r2SCAN on r2SCAN+rVV10 geometries predicts that intact adsorbed BF3 on am-HfO2 with a surface OH concentration of 6.7 per nm² (surface coverage 0.84 nm⁻²) (remark: one small patch, and a learned potential made the glass; a bond of the surface opens) has an adsorbate-induced vacuum level shift relative to the adsorbate-free surface of 0.47 eV. ωB97M-V without VV10//ωB97X-D3(BJ) predicts that gaseous LaH(OMe)2 (name: hydridodimethoxolanthanum) has a total dipole moment of 4.27 D. DD-RSH-CAM predicts that an iridium atom occupying a gallium lattice site (Ir_Ga) in monoclinic gallium sesquioxide (4i site, CN = 6 (O), mean d = 2.00 Å) (remark: spin-orbit coupling matters here, and is left out; less sure for a partly filled d or f shell; the carriers may be the host's own; a charge may not be stable; the host's gap may be too wide) has an E(3+/2+) - E_VBM of 1.38 eV and an E_CBM - E(3+/2+) of 4.36 eV. PBEsol gives a (31-42) twin boundary in hcp titanium (remark: the same calculation in r2SCAN missed its lab check; may depend on the cell's size; the boundary is a wide layer) a GBE (grain boundary energy) of 0.664 J m⁻². HSE06+D3(BJ)//r2SCAN+rVV10 gives a single Ti adatom on hydroxylated α-Al2O3(0001), with 15.3 bridging OH per nm² (surface reaction allowed) (remark: the same calculation in r2SCAN+rVV10 missed its lab check; it reacts with the surface, and a lower structure may well be missing) an atomic binding energy to the surface, referenced to the atom in vacuum (positive if bound) of 1.39 eV. LAK gives Pt5SnP (space group P4/mmm) (after r2SCAN structural relaxation) (remark: the lattice has imaginary phonons at 295 K in one or more functionals) a ⟨v_F⟩ of 6.26 ×10⁵ m/s. HSE06 predicts that bismuth atom replacing molybdenum in a free-standing 2H-MoS2 monolayer (remark: a lower bound, as the guest's own compounds aren't counted; not checked against measurements) has a ΔH_f(q = 0), Mo-rich, Bi referenced to its elemental solid of 6.98 eV and a ΔH_f(q = 0), S-rich, Bi referenced to its elemental solid of 4.06 eV. optB88-vdW//rev-vdW-DF2 gives cleavage of CO2* into CO* and O* on Ir(111) with 5.8 CO per nm² preadsorbed (supercell area of 1.03 nm²) (remark: not checked against measurements) a ΔE_rxn (species adsorbed separately) of -0.42 eV. DD-r2SCAN gives interstitial tungsten (W_i) in 4H-carborundum (space group P6_3mc) (most stable configuration of each charge state) (remark: not checked against measurements) a minimum eigenvalue of the elastic dipole tensor P(q = +1), electron chemical potential at the VBM (positive for a defect that expands the host) of 10.7 eV, a middle eigenvalue of the elastic dipole tensor, charge state +1, E_F at the valence band maximum (positive for lattice expansion) of 28.5 eV and a highest elastic dipole principal value for the defect with charge +1, Fermi level at the top of the valence band (expansion positive) of 28.5 eV. r2SCAN predicts that an In atom (with a share of the trapped electrons; neighbours O at 2.11, 2.14 and 2.15 Å; nearest metal Zn at 2.52 Å; 3.75 Å from the defect) at interstitial H (charge -1; as a hydroxyl; nearest metals Ga at 2.7 Å, Zn at 2.7 Å, In at 2.9 Å, In at 2.9 Å and In at 3.1 Å) in amorphous 2:2:1 indium-gallium-zinc oxide (remark: such values missed their lab check, which had only other elements; a learned potential made the glass; metals trap two of the electrons, and in HSE06 such forms are almost never as stable as charge +1) has a C_Q(¹¹⁵In) of 303 MHz and an asymmetry parameter η of the electric field gradient tensor of 0.45. RPBE gives diffusion of molybdenum-site vanadium via molybdenum vacancies in body-centered cubic molybdenum (path: the lowest for long-range travel) a migration barrier of 1.31 eV. rev-vdW-DF2//r2SCAN+rVV10 gives the reaction [C5H7O2]* + Hf(OtBu)4 → OtBu* + [C5H7O2]Hf(OtBu)3 (Hf(OtBu)4 = tetrakis(tert-butoxo)hafnium) at a full inhibitor layer of acetylacetone (enol) (bound by Hacac + NH2* → C5H7O2* + NH3; 3.4 per nm²) on a-Si3N4 with 4.3 NH2/nm² and 4.3 NH/nm² (surface cell area 1.16 nm²) (remark: not checked against measurements; from a constrained structure, not a true saddle; its edge-sharing tetrahedra may be unusually reactive; one patch of a glass that a learned potential made; the slab has a lower form) a TS energy relative to separated reactants of 6.45 eV. RPBE ΔSCF on r2SCAN+rVV10 geometries predicts that an F atom (in F5Mo; bonded to Mo, and to Rh of the surface; F-Mo 2.04 Å, F-surface Rh 2.23 Å; one of 2 alike) of the adsorbed product of the step MoF6 → MoF5* + F* on bare (111)-oriented rhodium surface (surface coverage 1.01 nm⁻²) (remark: its lab check passed, but had no case like this; the product may have lower forms) has a F 1s core-level binding energy relative to E_F (calibrated against one experimental peak) of 683.16 eV. LAK on r2SCAN geometries gives an O atom (bonded to 1 Ga and 3 Zn at 1.82 to 2.46 Å) in amorphous 4:2:3 indium-gallium-zinc oxide (defect-free, melt-quenched sample 5) (remark: such values missed their lab check; a learned potential made the glass) an electric quadrupole coupling constant C_Q of the O-17 nucleus of -3.70 MHz. HSE06 on r2SCAN+rVV10 geometries gives wurtzite AlN with Zn on 8.33% of the cation sites and Si on 8.33% of the cation sites ((0001) film at -1% biaxial strain, one quasi-random Al40Zn4Si4N48 cell) (remark: this method missed its lab check) a theoretical E_gap (counting any defect levels) of 4.81 eV. r2SCAN+rVV10 predicts that the reaction Cl* + H* → HCl(g) (recombinative desorption) at the two atoms of one dimer (Si-Cl and Si-H) on Si(001)-(2×1):H with one Ge atom immediately below the reaction site, which is itself not part of the H coverage (2.36 nm² supercell) has a ZPE(separated products) − ZPE(initial state) of -0.08 eV.